Calculations on W5Ta in P4/mmm with r2SCAN yield a density of states within about 0.2 eV of the Fermi level of 0.362 states/eV per atom.

With BLYP, we obtain for Zr3TaC2N2 in R-3m a density of states within about 0.2 eV of the Fermi level of 0.303 states/eV per atom.

With r2SCAN, we obtain for Ba2AgTl4Al3 in P-4m2 an energy of formation of -0.24 eV per atom.

With PET-MAD-S 1.6 (machine-learned potential), we obtain for MgZn3S2Se2 in Pmm2 a bulk modulus of 64 GPa.

With PBEsol, we obtain for Ni2MnSb in Pm-3m (-3.6% biaxial strain in the (001) plane) a theoretical band gap of 0.00 eV.

With r2SCAN, we obtain for TaMn2P2 in I4/mmm a volume of 12.4 Å³ per atom.

With r²SCAN+SOC, we obtain for AuBe5-type UNi5 a volume of 12.5 Å³ per atom.

With r2SCAN, we obtain for Sr4TaNbN2O6 in Amm2 an energy of formation of -2.79 eV per atom.

With evGW0@r²SCAN, we obtain for Hg2Cd4S3Se3 in P3m1 (-0.8% biaxial strain in the (0001) plane) a theoretical smallest direct gap of 0.845 eV.

With r2SCAN, we obtain for Pu2Rh2In in P4/mbm (+1.6% uniaxial strain along [100]) a theoretical band gap of 0.00 eV.

Calculations on IrCoAl2 in P4/mmm (+1% biaxial strain in the (001) plane) with LDA yield a net moment of 0.00 μB per atom.

With PBEsol, we obtain for KNiGaF6 in P312 (spins 120° spiral) a largest spin moment on one atom of 1.667 μB and an energy relative to the parallel start of -1.226 meV per Ni atom.

Calculations on KHgNO3Cl2 in P6_3/mmc with CAM-B3LYP yield a theoretical band gap of 8.11 eV.

Calculations on VPtSe3Te in C2/m with HSE06 yield a largest spin moment on one atom of 1.849 μB.

Calculations on C6H12N2O4 in P-1 with r²SCAN+rVV10 yield a median energy of the optical transitions of 12.08 eV.

Calculations on Hg3AsI3 in Pm with WC (remark: doubtful: it includes the strain energy of another functional's geometry) yield an energy of formation of -0.31 eV per atom.